[DD-PBE0 on HSE06 geometries] alpha-quartz SiO2 in #154, F-H pair (F_{i}–H_{i}), charge -1, spin 1/2, about C1 symmetry, nucleus: O with 2 Si at 1.60 to 1.70 Å, 2.29 Å from the atom with the most spin (remark: this charge is never the stable one): ¹⁷O Fermi contact term = -32.7 MHz, ¹⁷O dipolar hyperfine coupling T (A∥ = a_iso + 2T) = -8.10 MHz, ¹⁷O quadrupole coupling constant = -5.08 MHz, spin-up minus spin-down electron count in the atom's Voronoi cell = 0.043 electrons
[PBEsol on HSE06 geometries] monoclinic HfO2 in P21/c, Sn on Hf's site, charge +1, spin 1/2, about C1 symmetry, nucleus: O with 3 Hf at 2.04 to 2.20 Å, 2.65 Å from the atom with the most spin: ¹⁷O Fermi contact term = -7.74 MHz, ¹⁷O dipolar hyperfine coupling T (A∥ = a_iso + 2T) = -15.3 MHz, ¹⁷O quadrupole coupling constant = -1.65 MHz, spin-up minus spin-down electron count in the atom's Voronoi cell = 0.099 electrons
[DD-PBE0 on HSE06 geometries] alpha-Al2O3, Sn substituting for Al (Sn_{Al}), charge 0, spin 1/2, about C3 symmetry, nucleus: O with 3 Al at 1.82 to 1.93 Å and 1 Sn at 2.07 Å, 2.07 Å from the atom with the most spin, mean of 3 alike (remark: this charge is never the stable one): ¹⁷O Fermi contact term = -141 MHz, ¹⁷O dipolar hyperfine coupling T (A∥ = a_iso + 2T) = -22.1 MHz, ¹⁷O quadrupole coupling constant = 2.10 MHz, spin-up minus spin-down electron count in the atom's Voronoi cell = 0.134 electrons
[r2SCAN on HSE06 geometries] InGaZnO4 in P2/m, vacancy of In, Ga and Zn ordered in rows, charge 0, spin 1/2, on the In site with 6 O at a mean 2.19 Å, about C1 symmetry, nucleus: O with 1 O at 1.31 Å, 1 Zn at 2.22 Å and 1 In at 2.39 Å, 1.31 Å from the atom with the most spin (remark: the state is in doubt; in a test radical the isotropic part was over 25% off the all-electron value): ¹⁷O Fermi contact term = -68.1 MHz, ¹⁷O dipolar hyperfine coupling T (A∥ = a_iso + 2T) = -80.2 MHz